Q: What does PBE0-D3(BJ)//ωB97X-D3(BJ) give for the dissociative (e,2e) reaction of gas-phase RhOF₂ leading to neutral RhF₂ and the O⁺ ion (remark: not checked against measurements)?
A: The thermochemical threshold energy at 0 K is 16.85 eV.

Q: What does r2SCAN-D4//ωB97X-D3(BJ) give for the gas-phase dissociative ionization e⁻ + InMe(OH2) → In(OH2)⁺ + CH3 + 2 e⁻ (remark: not checked against measurements)?
A: The thermochemical threshold energy at 0 K is 7.27 eV.

Task: estimate the B2GP-PLYP-D3(BJ)//ωB97X-D3(BJ) result for the gas-phase electron–GaH₃ collision process yielding the GaH₂⁺ fragment ion, a neutral H atom and 2 free electrons (remark: not checked against measurements).
Answer: thermochemical threshold energy at 0 K 10.31 eV

Task: estimate the ωB97M-V//ωB97X-D3(BJ) result for the electron-induced heterolytic cleavage MoCl₄I → MoCl₃I⁺ + Cl⁻ in the gas phase (remark: not checked against measurements).
Answer: thermochemical threshold energy at 0 K 6.85 eV

Task: estimate the ωB97M-V//ωB97X-D3(BJ) result for the gas-phase dipolar dissociation e⁻ + FeF(CO)₃ → FeF(CO)₂⁻ + CO⁺ + e⁻ (remark: not checked against measurements; a ground state's spin is unsure; spin-contaminated).
Answer: thermochemical threshold energy at 0 K 13.28 eV

Task: estimate the r2SCAN-D4//ωB97X-D3(BJ) result for dissociative electron attachment to gas-phase ZrH₃ yielding ZrH₂⁻ + H (remark: not checked against measurements).
Answer: thermochemical threshold energy at 0 K 2.34 eV

Q: What does B2GP-PLYP-D3(BJ)//ωB97X-D3(BJ) give for dissociative electron attachment to gas-phase SiH₂I yielding SiH₂⁻ + I (remark: not checked against measurements)?
A: The thermochemical threshold energy at 0 K is 1.31 eV.

Task: estimate the PBE0-D3(BJ)//ωB97X-D3(BJ) result for the gas-phase dissociative electron attachment e⁻ + V(O)H2 → VH2⁻ + O (remark: not checked against measurements).
Answer: thermochemical threshold energy at 0 K 5.24 eV

Task: estimate the PBE0-D3(BJ)//ωB97X-D3(BJ) result for electron-impact dissociative attachment of CFCl₂Br gas forming CFCl₂ and Br⁻ (remark: not checked against measurements).
Answer: thermochemical threshold energy at 0 K -0.84 eV

Q: What does B2GP-PLYP-D3(BJ)//ωB97X-D3(BJ) give for electron-impact dissociative attachment of PO₂H gas forming PO₂ and H⁻ (remark: not checked against measurements)?
A: The thermochemical threshold energy at 0 K is 2.83 eV.

Q: What does PBE0-D3(BJ)//ωB97X-D3(BJ) give for electron-attachment-induced dissociation of gaseous AlF₃(py) into AlF₂(py) and a free F⁻ ion (py: pyridine) (remark: not checked against measurements)?
A: The thermochemical threshold energy at 0 K is 3.65 eV.

Task: estimate the r2SCAN-D4//ωB97X-D3(BJ) result for the gas-phase dissociative ionization e⁻ + TeH(NEtMe) → TeH⁺ + NEtMe + 2 e⁻ (remark: not checked against measurements).
Answer: thermochemical threshold energy at 0 K 10.48 eV

Q: What does B2GP-PLYP-D3(BJ)//ωB97X-D3(BJ) give for the gas-phase dissociative ionization e⁻ + 4-MeOC6H4NH2 → C7H8NO (SMILES COc1ccc([NH])cc1) + H⁺ + 2 e⁻ (parent molecule: 4-methoxyaniline) (remark: this method's mean absolute error is over its lab check's limit; spin-contaminated)?
A: The thermochemical threshold energy at 0 K is 17.40 eV.

Q: What does ωB97M-V//ωB97X-D3(BJ) give for the gas-phase ion-pair formation e⁻ + SiCl2(NMe2) → SiCl2⁻ + NMe2⁺ + e⁻ (remark: not checked against measurements; a ground state's spin is unsure; the ion is taken intact, though it has a lower isomer)?
A: The thermochemical threshold energy at 0 K is 9.86 eV.

Q: What does PBE0-D3(BJ)//ωB97X-D3(BJ) give for the gas-phase electron-impact dissociative ionization CF₃SF₅ + e⁻ → SF₄CF₃⁺ (weakly bound complex) + F + 2e⁻ (parent molecule: trifluoromethylsulfur pentafluoride) (remark: not checked against measurements)?
A: The thermochemical threshold energy at 0 K is 11.02 eV.

Task: estimate the ωB97M-V//ωB97X-D3(BJ) result for the gas-phase dissociative electron attachment e⁻ + Si(OH)(OtBu) → Si(OH) + OtBu⁻ (remark: not checked against measurements).
Answer: thermochemical threshold energy at 0 K 3.12 eV